Calculations on fluorine diffusing interstitially in NiSi₂ (Fm3̄m) with RPBE + harmonic transition-state theory on rescaled r2SCAN geometries and vibrations (remark: not checked against measurements; most of the impurity would be trapped at vacancies, so a measured diffusivity would be lower) yield a base-10 logarithm of the diffusivity D (m²/s) at 100 °C of -18.1, a base-10 logarithm of the diffusivity D (m²/s) at 400 °C of -12.8, a base-10 logarithm of the diffusivity D (m²/s) at 800 °C of -10.3, a diffusion activation energy Q (from the slope of the Arrhenius plot at 400 °C) of 0.88 eV and a log₁₀[D₀/(m² s⁻¹)] at 400 °C of -6.2.

Calculations on the fluorine-magnesium pair (Fᵢ–Mg_Si) in 4H-CSi (P6₃mc) (4H host, defect of charge -1 at the Si site having 4 C atoms between 1.88 and 1.89 Å away) with DFT (r2SCAN) yield an avg. Bader charge (4 Si sites, 3.2 Å from defect center) of 2.73 e, a QTAIM charge of a single Si atom 3.3 Å away from the defect centre of 2.72 e and an avg. Bader charge (2 C sites, 3.4 Å from defect center) of -2.71 e.

With DFT (r2SCAN), we obtain for an O atom (neighbours Ga at 1.84 Å (which has 4 O), Ga at 1.88 Å (5 O), Zn at 1.94 Å (5 O); 2.48 Å from the defect) at interstitial H (charge -1; as H on metal; nearest metals Ga at 1.7 Å, Ga at 1.8 Å, Ga at 2.7 Å, Ga at 2.9 Å and Zn at 3.2 Å) in a-In–Ga–Zn–O with cation ratio In:Ga:Zn = 1:4:1 (remark: not checked against measurements; a learned potential made the glass; usually not the lowest form at this charge; without the cell's charged background, about 0.2 eV higher per unit of positive charge; with the core hole its sign may differ) an O 1s binding energy shift without final-state effects, relative to the O average in the defect-free film of -1.16 eV and an initial-state O 1s core-level binding energy shift relative to the same atom in the defect-free structure of -0.65 eV.

Calculations on titanium in an interstitial position (Tiᵢ) in ZB AsGa (charge +1, spin 3/2, about Td symmetry, nucleus: As with 4 Ga at 2.45 to 2.46 Å, 6.34 Å from the atom with the most spin, mean of 24 alike) with DD-PBE0 on HSE06 geometries yield a quadrupole coupling constant e²qQ/h of ⁷⁵As of -3.21 MHz and a net unpaired spin inside the atomic Voronoi polyhedron of 0.003 electrons.

With r2SCAN+rVV10, we obtain for a single Co adatom on monolayer MoTe2 (unreacted with the surface) (remark: this method missed its lab check; an atom lies within the surface) an E_b = E_slab + E_atom − E_slab+atom of 3.43 eV.

With DFT (r2SCAN), we obtain for an O atom (bonded to 3 In and 1 Zn; 2.60 Å from the defect) at an O vacancy (charge +2; the missing O was bonded to 4 In and 1 Zn; nearest metals Zn at 2.3 Å, In at 2.4 Å, In at 2.4 Å, In at 2.5 Å and In at 2.8 Å) in a-InZnO (In:Zn = 2:1) (remark: such values missed their lab check; a learned potential made the glass; includes a lasting rearrangement of the glass) a ¹⁷O NMR quadrupolar coupling parameter C_Q of -1.22 MHz and an asymmetry parameter of the nuclear quadrupole interaction of 0.60.

Calculations on [Pb(C₃H₄N₂)₂(H₂O)₂]²⁺(aq) (distorted seesaw, singlet, ligand bound by 2 ring N, protonated at ring N ×2; ligand, in any protonation state: imidazole) with B3LYP-D4/C-PCM with no outer waters yield a max. harmonic vib. freq. of 3832 cm⁻¹.

With r2SCAN ΔSCF, we obtain for the phosphorus-beryllium pair (P_In–Be_In) in zinc-blende InP (charge -1, atom: P with 3 In at 2.49 to 2.51 Å and 1 P at 2.85 Å, 2.9 Å from the defect) (remark: such values missed their lab check, which had only other elements; one k-point can split like atoms by about 0.3 eV) a ΔBE(P 2p) vs. defect-free bulk of -0.99 eV, an initial-state component of the phosphorus 2p XPS chemical shift, referenced to the defect-free host of -0.85 eV and a screening contribution to the P 2p binding-energy shift with respect to the pristine crystal of -0.14 eV.

With DFT (r2SCAN), we obtain for S_C at a Lomer edge dislocation in C (Fd3̄m) (Burgers vector 1/2⟨110⟩, line along ⟨110⟩, glide plane (001), core structure: 5/7 ring, one defect per 10.1 Å of line) (remark: the crystal between the cell's cores is strongly sheared) a distance between S and its closest neighboring atom at the core, charge 0 of 1.82 Å, a Loewdin partial charge of the sulfur atom at the dislocation core, for overall defect charge 0 of 0.84 e, a distance from the dislocation core center to the most stable site, q = 0 of 1.2 Å and an excess Voronoi volume of its most stable site in the clean dislocation core, for charge state 0 of 29.4 %.

With rev-vdW-DF2, we obtain for one Hf_Si substitutional defect at 4.5 Å depth under the h-MoSi₂(101̄1) surface with Si termination a h_Hf above the clean-surface top atomic plane of -4.48 Å, a displacement Δr of Hf from its nominal lattice site of 0.08 Å, a nearest-neighbor Hf–Mo distance of 2.67 Å, a nearest-neighbor Hf–Si distance of 2.69 Å, a partial charge on Hf from Bader analysis of 1.18 e and a max. host atom displacement of 0.20 Å.

Calculations on a surface Al atom (bonded to 4 O, and to Cl of the adsorbate; 1.0 Å below the adsorbate-free surface's top heavy atom) beside reacted ZrCl4 (split into Cl3Zr (on Al and O) and Cl (on Al)) on bare amorphous Al2O3 (coverage 0.90 per nm²) with r2SCAN ΔSCF on r2SCAN+rVV10 geometries (remark: its lab check passed, but had no case like this; one small patch, and a learned potential made the glass; its calibration, in a metal, may not carry over; other products may be lower) yield an Al 2p3/2 binding energy (referenced to the vacuum level of the adsorbate-free surface, calibrated to one measured line) of 80.36 eV.

With RPBE-D3//r2SCAN+rVV10, we obtain for O₃ adsorbed on zinc-blende ZnS(110), with one H₂S for each top Zn, a third of them split into SH and H (associative (non-dissociative) adsorption at 0.82 nm⁻²) (remark: not checked against measurements; at best metastable, as a reacted form is lower in r2SCAN+rVV10) a ΔE_ads (negative means binding) of -0.33 eV.

With rev-vdW-DF2, we obtain for an ordered monolayer of the sulfonic acid C10H5F17O3S (R-SO3H → RSO3* + H*, R = 1H,1H,2H,2H-perfluorodecyl, H* on a surface anion) on uncoated wurtzite-phase ZnO (101̄0) (grafting density 1.99 molecules/nm², 1 per simulation cell) a number of gauche torsions along the tails, N_g of 0 per cell, an average number of bonds to the surface of 2 per molecule and a mean O_ads–Zn_surf bond length of 2.00 Å.

Calculations on the gas-phase abstraction Ru(C2H5)Cp(CO)2 + O → Ru(CH3CH)Cp(CO)2 + OH with ωB97X-D3(BJ) yield a length of the first reactant's carbon–hydrogen bond undergoing reaction of 1.10 Å, a Mayer bond order in reactant 1 of the C–H bond involved in the reaction of 0.95, a Hirshfeld stockholder charge of the first reactant's ruthenium atom of 0.33 e and a Hirshfeld partial charge on C at the reaction center of the first reactant of -0.20 e.

With DFT (r2SCAN), we obtain for a free-standing (110) nanofilm (thickness 0.85 nm) of AlOs (Pm3̄m) (4 atomic layers thick, [001] transport direction, T = 300 K) (remark: not checked against measurements) a ballistic Landauer conductance per width of 11.6 G₀/nm, a ballistic electrical conductance divided by cross-section area of 1.06 ×10¹⁵ S/m², a ballistic conductance per unit area relative to bulk of 0.840 and a (σ/τ)/(σ/τ)_bulk at equal constant τ of 0.653.

Calculations on an O atom (bonded to 2 In, 1 Ga and 1 Zn; 2.53 Å from the defect) at an O vacancy holding one H (charge -1; as H on metal; the missing O was bonded to 2 In and 1 Zn; nearest metals In at 1.8 Å, In at 1.9 Å, Zn at 2.2 Å, Ga at 2.8 Å and Ga at 3.0 Å) in non-crystalline InGaZnO₄ with DFT (r2SCAN) (remark: such values missed their lab check; a learned potential made the glass; the structure isn't a minimum in HSE06; it may ionize in a larger cell; metals trap two of the electrons, and in HSE06 such forms are almost never as stable as charge +1) yield a ¹⁷O NMR quadrupolar coupling parameter C_Q of 2.97 MHz and an asymmetry parameter of the nuclear quadrupole interaction of 0.69.

With r2SCAN+rVV10, we obtain for the etch step (*O)SiF3 + HCl(g) + NH3(g) → *OH + NH3(g) + SiClF3(g) (HCl breaking the last Si-O back bond, with NH3 as the proton's relay; once the site has reacted with 1 HF) on α-quartz SiO₂(0001) slab at a geminal hydroxyl coverage of 9.7 OH/nm² (A_cell = 1.44 nm²) (remark: this method missed its lab check on barriers; a barrierless path may exist; a higher saddle may lie on the way; the saddle covers only a later part of the step) a barrier height relative to the separated reactants of 0.09 eV.

With DFT (r2SCAN), we obtain for a Zn atom (bonded to 4 O; 3.07 Å from the defect) at interstitial H (charge +1; as a hydroxyl; nearest metals Ga at 2.4 Å, Ga at 2.4 Å, Ga at 2.5 Å, Ga at 2.9 Å and Zn at 3.1 Å) in a-GaZnO (Ga:Zn = 5:1) (remark: such values missed their lab check; a learned potential made the glass) a C_Q (e²qQ/h) of ⁶⁷Zn of -16.1 MHz and an asymmetry parameter of the nuclear quadrupole interaction of 0.39.

With r2SCAN+rVV10, we obtain for an F atom (in F5Mo; bonded to Mo; F-Mo 1.85 Å; one of 2 alike) of reacted MoF6 (split into F5Mo (on O and W) and F (on W)) on W(110), with half a layer of O in threefold hollows (2×1) (coverage 0.88 per nm²) (remark: other products may be lower) a height above the topmost non-hydrogen atom of the adsorbate-free surface of 2.8 Å.

Calculations on the etch step *Pt + *OH + HBr(g) → *Pt-Br + H2O(g) (HBr turning OH into H2O; once the site has reacted with 1 HBr) on Pt(111) carrying a (2×2) overlayer of O at θ = 0.25 ML in threefold fcc hollows (1.07 nm² slab cell) with r2SCAN+rVV10 (remark: its electronic state is in doubt) yield a bond length of the newly formed Pt–Br bond in the product state of 2.55 Å.

Calculations on a random distribution of interstitial oxygen in CoSi (P2₁3) (defect-to-lattice-site ratio 6.2:100, initial spin moments aligned parallel) with DFT (PBEsol) yield a d_min(O–O) of 2.38 Å, a shortest O–Co distance of 1.78 Å, a shortest O–Si distance of 1.70 Å, a d_min(Co–Co) of 2.36 Å, a shortest Co–Si distance of 2.06 Å and a d_min(Si–Si) of 2.41 Å.

With hybrid DFT (HSE06), we obtain for nitrogen incorporated on the oxygen sublattice (N_O) in zircon-type O₄SiZr (charge +2, spin 1/2, about C1 symmetry, nucleus: Zr with 8 O at 2.04 to 2.53 Å, 3.43 Å from the atom with the most spin) (remark: a lower, rearranged state exists; the isotropic part is numerically unsure by about 3 MHz; the isotropic part lacks core polarization) a smallest-magnitude principal value of the ⁹¹Zr hyperfine tensor of -2.41 MHz, a ⁹¹Zr principal hyperfine coupling constant of intermediate magnitude of -2.48 MHz and a zirconium-91 principal hyperfine coupling (largest in magnitude) of -5.83 MHz.

With LAK on r2SCAN geometries, we obtain for an O atom (bonded to 2 In and 1 Ga; 2.73 Å from the defect) at an O vacancy holding one H (charge -1; as H on metal; the missing O was bonded to 3 In and 1 Zn; nearest metals In at 1.9 Å, Zn at 2.2 Å, In at 2.3 Å, In at 2.5 Å and Ga at 3.2 Å) in amorphous In-Ga-Zn oxide (In:Ga:Zn = 4:1:1) (remark: such values missed their lab check; a learned potential made the glass; it may ionize in a larger cell; metals trap two of the electrons, and in HSE06 such forms are almost never as stable as charge +1) a ¹⁷O NMR quadrupolar coupling parameter C_Q of 3.71 MHz.

Calculations on a free-standing (010) nanofilm (thickness 0.99 nm) of Si₂Zr (Cmcm) ([100] transport at 300 K, 6 atomic layers, two Si-terminated surfaces with an as-cut outer Si–Zr interlayer distance of 2.14 Å) with PBEsol + non-self-consistent spin-orbit coupling on rescaled r2SCAN geometries (remark: not checked against measurements) yield a ballistic conductance per unit width at E − E_F = -0.2 eV of 11.4 G₀/nm, a ballistic conductance per unit width at E − E_F = -0.1 eV of 11.4 G₀/nm, a ballistic conductance per unit width at E − E_F = +0.1 eV of 9.73 G₀/nm and a ballistic conductance per unit width at E − E_F = +0.2 eV of 8.14 G₀/nm.

With optB86b-vdW on r2SCAN geometries, we obtain for dissolved Os in RuTi (Pm-3m) (rich limits set by the pure elements or spontaneous vacancies, ignoring other compounds) (remark: the same calculation in r2SCAN missed its lab check) an equilibrium activation energy Q for diffusion via Ru vacancies in the Ru-rich limit, measured from its lowest-energy site of 7.54 eV and an equilibrium E_a for Ru-vacancy-assisted diffusion from the ground-state site, Ti-rich of 6.02 eV.

Calculations on an O atom (bonded to 1 In, 1 Ga and 2 Zn; 2.85 Å from the defect) at interstitial H (charge +1; as a hydroxyl; nearest metals Ga at 2.4 Å, Zn at 2.6 Å, Ga at 2.7 Å, Ga at 3.3 Å and In at 3.4 Å) in amorphous In-Ga-Zn oxide (In:Ga:Zn = 1:2:1) with DFT (r2SCAN) (remark: such values missed their lab check; a learned potential made the glass) yield a ¹⁷O NMR quadrupolar coupling parameter C_Q of 2.99 MHz and an asymmetry parameter of the nuclear quadrupole interaction of 0.63.

With transition-state theory on r2SCAN+rVV10, we obtain for a lone Ti adatom on stepped Os(0001) at the B step (triangular microfacet) (remark: this method missed its lab check on barriers) a single-path rate of terrace migration by hopping at 25 °C of 140000 s⁻¹, a single-path rate of terrace migration by hopping at 100 °C of 4.3e+06 s⁻¹, a single-path rate of terrace migration by hopping at 250 °C of 2.1e+08 s⁻¹ and a single-path rate of terrace migration by hopping at 400 °C of 1.9e+09 s⁻¹.

Calculations on a surface N atom (bonded to Al, and to Ti of the adsorbate; accepting an H bond from N; 0.1 Å below the adsorbate-free surface's top heavy atom) beside the adsorbed product of the step N-H* + TiCl4 → N-TiCl3* + HCl on AlN(101̄0) slab with each top Al terminated by a single NH₂ and each top N by a single H (θ = 1.08 nm⁻²) with r2SCAN on r2SCAN+rVV10 geometries (remark: the product may have lower forms) yield an atoms-in-molecules (AIM) charge on N in the ground state of -1.57 e and a Bader charge of N with the core hole (hole charge included) of -1.27 e.

Calculations on Ce-substituted Pca2₁ HfO₂, 6.25% of cation sites (lattice-matched to the polar phase's (001) plane under +1% biaxial strain, own minimum-energy orientation, cation disorder from a single Hf₃₀Ce₂O₆₄ SQS) with r2SCAN+rVV10 yield a cell volume normalized per cation site of 33.92 Å^3 and an average in-plane stress (positive = tensile, negative = compressive) of 2.9 GPa.

Calculations on an In atom (bonded to 5 O at 2.05 to 2.23 Å and 1 F at 2.20 Å; bonded to the added F; 2.6 Å into the amorphous InGaZnO4 from the interface) at an O vacancy with added F (charge +1; 3.5 Å into the amorphous InGaZnO4 from the interface) in a stack of model 2 of the amorphous SiO₂/amorphous InGaZnO₄ heterostructure with r2SCAN ΔSCF on HSE06 geometries (remark: atoms' shifts narrowly missed their lab check; one small model of the interface) yield an E_B(In 3d, with defect) − E_B(In 3d, same atom without defect) of 0.70 eV.

Calculations on Rh(cyclo[CCHCHCHCH]) adsorbed on Si-terminated MnP-type RhSi(011) (axes b < a < c) precovered with 15.2 Si per nm² (slab cell with a surface area of 1.58 nm²) with optB88-vdW//rev-vdW-DF2 (remark: the same calculation in rev-vdW-DF2 missed its lab check on clean surfaces; the surface itself rearranges; an adsorbed state may be short-lived) yield a formation energy relative to Rh(s), CH₄(g) and H₂(g) of 4.17 eV and an E_ads − E_ads(clean surface), positive if weaker of -0.94 eV.

With DFT (r2SCAN), we obtain for a single SiSe sheet adopting the SnS crystal structure (without the polar distortion, lattice held at that of the polar form) (remark: not checked against measurements; the gap closes away from the polar form, so it's sensitive to the k-mesh; the gap closes, so it's sensitive to the k-mesh) an energy measured from that of the polar phase of 1246.64 meV per 4-atom cell.